First-principles data

| formula | symmetry | case | method | result |
|---|---|---|---|---|
| delafossite AgO2Sc (01-15) surface | - | half a plane of Ag termination above O | DFT (r2SCAN) | empty surface states below conduction bottom 0.47 eV; tensile surface stress averaged over directions 0.5 N/m |
| BaClO2Sb | No. 63 | v_{Cl}, in the growth that favours it most | r²SCAN with HSE06 band edges | formation energy with Fermi level in mid gap 1.07 eV |
| AgBSe2 (0 1 0) surface | No. 15 | 2 Se termination above Ag | r²SCAN+rVV10 | outer atoms move out from slab middle (Se) 0.07 Å |
| cubic perovskite lanthanum aluminate (1 1 0) surface | - | half a plane of O termination above LaAlO | DFT (r2SCAN) | surface energy 1.57 J/m² |